Computed values

formula  space group  system  functional  remark  result
non-crystalline In–Ga–Zn oxide with [In]:[Ga]:[Zn] = 5:1:6  -  O atom (bonded to 3 In; 3.16 Å from the defect) at interstitial H (charge -1; as a hydroxyl; nearest metals In at 2.6 Å, In at 2.6 Å, In at 2.6 Å, Ga at 2.7 Å and Zn at 2.9 Å)  HSE06 on r2SCAN geometries  such values missed their lab check; a learned potential made the glass; it may ionize in a larger cell; metals trap two of the electrons, and in HSE06 such forms are almost never as stable as charge +1; includes a lasting rearrangement of the glass  C_Q(¹⁷O) 5.97 MHz
Rh(hfac)(CO)$_{2}$(ads) → Rh(hfac)(CO)(ads) + CO(ads) on Rh(111) bearing 11.4 Al atoms per square nanometre  -  1.57 nm² cell, hfac: hexafluoroacetylacetonate  harmonic transition-state theory on RPBE//rev-vdW-DF2  the surface itself rearranges; it may split as it lands; the layer has a lower arrangement that the search missed; the search may have missed a lower arrangement of the layer; may be too fast, as any rise to the separated fragments isn't counted  log10(k$_{1}$/s⁻¹), forward step, T = 200 °C 6.6; log10(k$_{1}$/s⁻¹), forward step, T = 300 °C 7.6; log10(k$_{1}$/s⁻¹), forward step, T = 400 °C 8.4
C3≡Si• dangling bond near the SiO$_{2}$/4H-SiC(11-20) interface  -  0.8 Å into the 4H-SiC from interface 1, total charge 0, reaction: Si-H + H′2 → Si-H′ + HH′  r2SCAN  one path at one site in one model; an end point may not be fully relaxed; the path dips below its end; the products have a lower arrangement; the same calculation in HSE06 missed its lab check  reverse barrier 2.51 eV; total-energy change from initial to final state 0.15 eV
polar orthorhombic (Pca21) HfO2 with Sc on 6.25% of the cation sites and compensating vacancies on 1.56% of the O sites  -  clamped to the polar phase's (001) plane at 0% biaxial strain, in its own lowest orientation, one quasi-random Hf30Sc2O63 cell  HSE06 on r2SCAN+rVV10 geometries  not checked against measurements  energy relative to the polar orthorhombic Pca2_1 film 0.0 meV per formula unit
wurtzite gallium nitride  P6$_{3}$mc  B$_{Ga}$-Ga$_{i}$ complex, defect charge +1, Cs point symmetry  RPBE at r2SCAN's lattice  -  B-N bond distance at the defect site 1.284 Å
β-silicon nitride  -  P$_{Si}$-V$_{N}$ complex, nitrogen site having 3 silicon neighbours, mean distance 1.74 Å, excess of spin-up over spin-down worth 0 μB at charge -2 and 1 μB at charge -3  HSE06 + one-dimensional multiphonon theory  it has rearranged away from the named sites; the repulsion is overstated; such values missed their lab check badly, and real capture can be far faster  direct NMP electron capture cross section, 300 K, charge state -2 3.5e-20 cm²; direct NMP electron capture cross section, 150 K, charge state -2 1.1e-21 cm²; direct NMP electron capture cross section, 450 K, charge state -2 1.7e-19 cm²; direct multiphonon rate coefficient for electron capture at T = 300 K into the defect with initial charge q = -2 4.8e-13 cm³/s; E$_{a}$ of the electron capture cross section around 300 K, defect initially in charge state -2 0.11 eV
interstitial O near the interface of amorphous HfO2 on amorphous In2O3  -  1.1 Å into the amorphous In2O3 from interface 2, bonded to 2 In + 1 O at charge +2, bonded to 1 Hf + 3 In at charge -2  TASK  one site in one model; shallow levels aren't counted; includes a wider rearrangement of the stack; the defect moves or rebonds away from this site; its depth differs with its charge  stable charge state at the a-In$_{2}$O$_{3}$ VBM 2 e; most stable charge state when E$_{F}$ lies at the CBM of a-In$_{2}$O$_{3}$ -2 e
bare W(110)  -  ordered monolayer of the carboxylic acid C7HF5O2 (R-COOH → RCOO* + ½ H2, R = pentafluorophenyl), 2.83 molecules per nm², 1 per cell  optB88-vdW on rev-vdW-DF2 geometries  not checked against measurements; noisy by about 0.05 eV  work function of the bare surface 5.07 eV